HSE06+D3 gives CuAlTe2 (I-42d) a magnetic moment per atom of 0.00 μ_B/atom.

r2SCAN+rVV10 predicts that Mn2SCl2 (P-3m1) has a cell volume per atom of 20.3 A^3/atom.

r²SCAN gives MgK6O4 (P6_3mc) a theoretical band-gap energy of 2.25 eV.

HSE gives AlCsSiO4 (F-43m) a theoretical direct gap E_g^dir of 6.54 eV.

r²SCAN predicts that CuWTi4C4 (P-6m2) has a formation energy from the elements of -0.62 eV/atom.

r2SCAN+rVV10 predicts that LiCsO (P4/nmm) has a magnetic moment per atom of 0.00 μ_B/atom.

r2SCAN+rVV10 gives the (10-13) surface plane of Th2BaSi6 (P6/mmm) a surface energy γ of 0.90 J/m^2.

r²SCAN gives Si: silicon with 1 As added and 3 Si removed, in charge state −1, structure 76a90c a relative energy (starting structure = 0) of -1.01 eV.

r²SCAN predicts that the (211) surface of TlMgF3 (Pm-3m) has a surface energy γ of 0.58 J/m^2.

r2SCAN+rVV10 gives CsRbS2 (Pmmn) a cell volume per atom of 38.9 A^3/atom.

Our DFT code (r2SCAN) gives Al-doped 4H-SiC (10^20.2 cm⁻³) grown at 2200 °C with an anion share of 1 a log10 of the hole concentration in cm⁻³ of 19.77, an acceptor ionisation energy of 0.160 eV, a log10(compensating charge concentration [cm^-3]) of 15.72 and a μ − μ_sat of -0.480 eV.

r²SCAN predicts that ThCdF6 (P-6m2) has a magnetic moment per atom of 0.00 μ_B/atom.

VASP (PBE, rigid bands) gives the H/Si3/Br stack compressed by 1.5% at a 2D hole density p_s = 2×10¹³ cm⁻² a bandgap Stark shift of -59 meV.

r²SCAN gives the (10-17) surface plane of ThAcN2 (R-3m) a surface energy γ of 1.00 J/m^2.

r2SCAN+rVV10 predicts that RhSr2SbO6 (P2_1/c) has a D_calc of 6.60 g cm⁻³ and an atomization energy per atom of 5.17 eV/atom.

optB86b-vdW predicts that bismoclite (BiOCl) has a D_calc of 7.68 g cm⁻³. Experimentally, it has a density of 7.5 g/cm³ (bismoclite).

the study of doping limits (r2SCAN, against HSE06's band edges) predicts that cubic perovskite CaCsH3 has a p-type dopability limit above the valence band edge of 2.33 eV, an upper limit of the Fermi level under n-type doping, measured down from the CBM of -0.45 eV and a larger of the doping-limit offsets E_C − E_lim(n) and E_lim(p) − E_V of 2.33 eV.

VASP (PBEsol with hybrid band edges) gives a crystal of WS2 grown at anion share 1 and a temperature of 1100 °C, with niobium doping of 10^20.6 per cm³ (remark: in holes, at the solubility limit) a log10 doping limit (cm⁻³) of 20.42.

r²SCAN predicts that CuNiLa2 (Fm-3m) has a magnetic moment per atom of 0.00 μ_B/atom.

HSE gives CdTlNaF6 (Imm2) a theoretical direct gap E_g^dir of 4.34 eV.

r²SCAN gives the (001) surface plane of RhLaGe2 (Cmcm) an E_vac − E_F of 3.86 eV.

r²SCAN predicts that CaLiH3 (I4/mcm) has a magnetic moment per atom of 0.00 μ_B/atom.

r²SCAN predicts that alpha-Ca2P2O7 has a D_calc of 2.95 g cm⁻³, a signed distance to the hull of all other phases (positive above) of 6 meV atom⁻¹ and an atomization energy per atom of 5.80 eV/atom. In the lab, it shows a density of 2.947 g/cm³ (α, 295.65 K).

r2SCAN+rVV10 predicts that the (001) surface plane of AcOI (P4/nmm) has a surface energy γ of 0.14 J/m^2.